{"formula": "MoTiPb2O6", "sg": "Fm-3m", "case": "in the Ba2TiMoO6 lattice", "xc": "LDA", "density of states N(E) averaged over approximately E_F ± 0.2 eV [states/eV per atom]": 0.424}